Ti2Co2Au (P4/mbm) / r²SCAN / average volume of titanium atoms by Bader partitioning: 9.6 Å^3 / average volume of cobalt atoms by Bader partitioning: 14.5 Å^3 / average volume of gold atoms by Bader partitioning: 20.6 Å^3
Rb4P2Se9 (C2/c) / r2SCAN+rVV10 / average volume of rubidium atoms by Bader partitioning: 29.2 Å^3 / average volume of phosphorus atoms by Bader partitioning: 15.2 Å^3 / average volume of selenium atoms by Bader partitioning: 36.8 Å^3
NiCrTe3 (R-3) / r²SCAN / average volume of nickel atoms by Bader partitioning: 12.8 Å^3 / average volume of chromium atoms by Bader partitioning: 12.5 Å^3 / average volume of tellurium atoms by Bader partitioning: 31.2 Å^3
MnFe3Al (P2_1/c) / r²SCAN / average volume of manganese atoms by Bader partitioning: 13.0 Å^3 / average volume of iron atoms by Bader partitioning: 13.4 Å^3 / average volume of aluminum atoms by Bader partitioning: 9.8 Å^3